Calculated properties

compound & symmetry & system & theory & remark & result \\
\hline
magnesium zinc oxide MgZnO$_{2}$ & R$\bar{3}$m, No. 166 & neutral F interstitial defect (F$_\text{i}$), vs. pure elements, 28 atoms/cell & vdW-DF-cx & doubtful: it includes the strain energy of another functional's geometry & energy of formation 2.8 eV \\
Ga$_{3}$AsSb$_{2}$ & P3m1, No. 156 & neutral Cu interstitial defect (Cu$_\text{i}$), vs. pure elements, 24 atoms/cell & rVV10 & doubtful: it includes the strain energy of another functional's geometry & energy of formation 1.5 eV \\
marcasite LiO$_{2}$ & Pnnm, No. 58 & (0 0 1) surface plane, t$_{film}$ = 3.9 Å & PET-OMat-S (machine-learned potential) & - & surface formation energy 0.3 J m⁻² \\
hafnium tungsten oxide HfW$_{3}$O$_{8}$ & P1, No. 1 & - & revTPSS & - & density of states within about 0.4 eV of the Fermi energy 0.412 states/eV per atom \\